When Fe on the Mg site (Fe$_{Mg}$) (site 2 of 2) in magnesium vanadium oxide (Mg$_{3}$V$_{2}$O$_{8}$) [Cmce] (1 in 6) is calculated with DFT-HSE06, the computed gap between filled and empty levels is 1.975 eV, the net spin moment of the cell is 4 μB and the largest spin moment on one atom is 3.498 μB. When Rh on the Al site (Rh$_{Al}$) in Ru-Al compound RuAl$_{2}$ [I4/mmm] (1 in 18) is calculated with mBEEF, the computed gap between filled and empty levels is 0.000 eV.